First-principles data

[transition-state theory with Eckart tunneling on ωB97M-V//ωB97X-D3(BJ)] gas-phase ligand exchange Ni(acac)2 + BH3 → NiH(acac) + BH2OC(CH3)(CHC(CH3)(O)), acac: acetylacetonate (remark: not checked against measurements; a ground state's spin is unsure): log10 of the reaction probability per collision (100 °C, high-pressure limit) = -8.9, log10 of the reaction probability per collision (200 °C, high-pressure limit) = -8.0, log10 of the reaction probability per collision (300 °C, high-pressure limit) = -7.4, log10 of the reaction probability per collision (400 °C, high-pressure limit) = -7.0
[HSE06-D3(BJ)//r2SCAN+rVV10] bare amorphous Al2O3, reaction Ru(EtCp)2 → Ru(EtCp)* + EtCp* (Ru(EtCp)2 = bis(ethylcyclopentadienyl)ruthenium), 1.11 nm² cell (remark: r2SCAN+rVV10 missed its lab check on barriers; includes a rearrangement of the surface; one patch of a glass that a learned potential made; the saddle covers only part of the step): activation barrier (from the adsorbed state) = 2.29 eV